Calculated properties

Formula & Symmetry & Case & Theory & Remark & Result \\
\hline
AsNa$_{2}$S$_{2}$ScSe$_{2}$ & P2/m & - & DFT-PBEsol & - & energy of formation -1.10 eV/atom \\
Co$_{3}$Ni$_{2}$Pd$_{2}$ & C2/m & - & EAM (force field) & without LO-TO splitting & top optical phonon 261 cm-1 \\
AuBaCdGe$_{2}$ & I-4m2 & - & rSCAN & doubtful: it includes the strain energy of another functional's geometry & energy of formation -0.47 eV/atom \\
AlAsBiP & Pmm2 & - & DFT-r2SCAN & - & energy of formation -0.08 eV/atom \\
PbS & P6$_{3}$mc & biaxially strained by +1% in the (0001) plane & r2SCAN+rVV10 & - & strain normal to the (0001) plane -1.561 % \\
KLiNb$_{2}$S$_{6}$ & R3 & biaxially strained by +1% in the (10-10) plane & MACE-MPA-0 (machine-learned potential) & - & energy relative to the unstrained cell 0.731 meV/atom; mean in-plane stress, positive in tension 0.448 GPa \\
InMnPtTi & F-43m & - & r2SCAN+SOC & doubtful & net moment 0.73 μB/atom \\
Lu$_{4}$O$_{9}$Sr$_{3}$ & R3 & - & DFT-r2SCAN & - & energy of formation -3.53 eV/atom \\
C$_{13}$H$_{10}$N$_{4}$S$_{5}$ & C2 & - & r2SCAN+D3(BJ) & - & calculated band gap 0.67 eV \\
CGaTi$_{3}$ & Pm-3m & - & DFT (LDA) & - & energy of formation -0.69 eV/atom \\
PrRbSe$_{2}$ & R-3m & biaxially strained by +2.4% in the (10-10) plane & MS1 & - & largest spin moment on one atom 1.935 μB \\
Al$_{3}$GaN$_{4}$ & Pm-3m & - & DFT-r2SCAN & - & volume 8.5 Å³/atom \\